Calculated properties

r²SCAN+rVV10//rev-vdW-DF2 run on reaction CH3CH2OH* → CH3CH2O* + H* on Ru(0001) precovered with 0.6 p-cymene per nm², 1.59 nm² cell, cymene: p-cymene (remark: the same calculation in rev-vdW-DF2 missed its lab check on clean surfaces' barriers) finished: activation barrier from the adsorbed reactant = 0.54 eV, reverse activation barrier from the separately adsorbed products = 1.32 eV
r²SCAN+rVV10//rev-vdW-DF2 run on BH2OC(CH3)(CHC(CH3)(O))(ads) → BHOC(CH3)(CHC(CH3)(O))(ads) + H(ads) on Rh(100) (remark: the same calculation in rev-vdW-DF2 missed its lab check; a lower, chelated state may have been missed) finished: activation barrier from the adsorbed reactant = 0.25 eV